First-principles data

a mean-field microkinetic model on optB88-vdW//rev-vdW-DF2 (worse than guessing on published processes) run on thermal ALD of PtSi on Si-terminated PtSi(011) (axes b < a < c) from Pt(CH3)2(cod), then SiHCl3, then H2, doses: 10 Pa for 2 s then 100 Pa for 10 s then 100 Pa for 10 s, with 5 s purges, cod: 1,5-cyclooctadiene (remark: this model missed its lab check; growth from the precursor alone may be false; the model has no sink for the precursor's carbon, so any that stays limits growth; some by-products' volatility is assumed; no growth of PtSi, with solid SiC favoured; that may be false, as this functional puts deposition too far uphill) finished: net Pt growth per cycle (100 °C) = 0.00 atoms/nm², net Si growth per cycle (100 °C) = 0.00 atoms/nm²